- pristine α-Al₂O₃(0001), surface Al atom (bonded to 6 O; 0.7 Å below the adsorbate-free surface's top heavy atom) beside reacted SiMeCl3 (split into CH3Cl2Si (on Al and O) and Cl (on Al)), 0.73 nm⁻² coverage: HSE06 ΔSCF on r2SCAN+rVV10 geometries (remark: its lab check passed, but had no case like this; its calibration, in a metal, may not carry over; other products may be lower) Al 2p3/2 binding energy (referenced to the vacuum level of the adsorbate-free surface, calibrated to one measured line) 78.73 eV